First-principles data

DFT (PBEsol) predicts that Br2I2Ra (P1, no. 1) has an E_f of -1.4 eV per atom.